Calculated properties

Calculations on Se on O's site in α-quartz SiO2 (space group P3221) (charge +1, spin 1/2, about C1 symmetry, nucleus: O with 2 Si at 1.62 Å, 3.12 Å from the atom with the most spin) with PBEsol on HSE06 geometries yield an a_iso(¹⁷O) of -12.2 MHz, a ¹⁷O anisotropic hfi parameter (A∥ − a)/2 of -5.20 MHz, a quadrupolar coupling constant χ of oxygen-17 of -5.01 MHz and a net unpaired spin inside the atomic Voronoi polyhedron of 0.038 electrons.
Calculations on a hafnium–oxygen divacancy (VHf–VO) in o-HfO2 (space group Pca21, orthorhombic) (charge -3, spin 1/2, on the O site with 3 Hf at a mean 2.10 Å, about C1 symmetry, nucleus: O with 3 Hf at 2.05 to 2.16 Å, 2.11 Å from the atom with the most spin) with r2SCAN on HSE06 geometries (remark: the electron may be partly the host's own; in a test radical the isotropic part was over 25% off the all-electron value) yield an a_iso(¹⁷O) of -10.3 MHz and a ¹⁷O anisotropic hfi parameter (A∥ − a)/2 of -1.70 MHz.